Simulation summary

B4C (space group Cm), Si_i defect; r2SCAN meta-GGA; distance from the Si atom to its nearest neighbour, C (charge +4): 1.83 Å; distance from the Si atom to its nearest neighbour, C (charge +2): 1.91 Å; distance from the Si atom to its nearest neighbour, B (charge -1): 1.82 Å